First-principles data

| Formula | Case | Functional | Remark | Electric quadrupole coupling constant C_Q of the O-17 nucleus [MHz] |
|---|---|---|---|---|
| InGaZnO$_4$ (amorphous, quench rate = 270 K/ps) | O atom (bonded to 1 In, 1 Ga and 1 Zn; 3.46 Å from the defect) at interstitial H (charge -1; as a hydroxyl; nearest metals Zn at 2.5 Å, Ga at 2.6 Å, Zn at 2.6 Å, Ga at 2.8 Å and In at 2.8 Å) | HSE06 on r2SCAN geometries | such values missed their lab check; a learned potential made the glass; it may ionize in a larger cell; metals trap two of the electrons, and in HSE06 such forms are almost never as stable as charge +1 | 5.37 |